| crystal | case | method | remark | energy difference ΔE relative to the rutile structure [meV per formula unit] |
|---|---|---|---|---|
| Pb/F co-substituted anatase TiO₂ with 1 Pb on the Ti sublattice and 2 F on the O sublattice per 16 f.u. | relaxed to zero stress, lowest-energy configuration sampled | GGA-PBEsol | the same calculation in r2SCAN+rVV10 missed its lab check; the rutile cell can't hold a distortion that may lower it; these methods wrongly put other TiO2 phases below rutile | -121.4 |
| (Dy, H) co-doped anatase TiO₂ (1 Dy_Ti + 1 H_i in 16 f.u.) | relaxed to zero stress, lowest-energy configuration sampled | DFT-LDA | the same calculation in r2SCAN+rVV10 missed its lab check; the rutile cell can't hold a distortion that may lower it; these methods wrongly put other TiO2 phases below rutile | -22.2 |
| anatase TiO2 with 1 Sr for Ti and 1 O vacancy in 12 formula units | lowest arrangement found, stress-free | r²SCAN+rVV10 | this method missed its lab check; the rutile cell is probably only metastable; the rutile cell is partly reconstructed; the rutile cell can't hold a distortion that may lower it; the anatase cell is partly reconstructed; these methods wrongly put other TiO2 phases below rutile | -5.8 |
| anatase TiO₂:Lu,Ta (1 Lu and 1 Ta at Ti sites, 16-formula-unit cell) | relaxed to zero stress, lowest-energy configuration sampled | DFT-LDA | the same calculation in r2SCAN+rVV10 missed its lab check; the rutile cell can't hold a distortion that may lower it; these methods wrongly put other TiO2 phases below rutile | -25.2 |
| α-PbO₂-type TiO₂ with 2 La and 1 W both substituting for Ti per 16 formula units | relaxed to zero stress, lowest-energy configuration sampled | r²SCAN+rVV10 | this method missed its lab check; the rutile cell is partly reconstructed; the rutile cell can't hold a distortion that may lower it; the α-PbO2-type cell is partly reconstructed; these methods wrongly put other TiO2 phases below rutile; the α-PbO2-type cell's phonons weren't tested | -117.1 |